Simulation summary

compound	functional	incompressibility [GPa]
LiNbO3-type NiTiO<sub>3</sub>	r²SCAN+U	198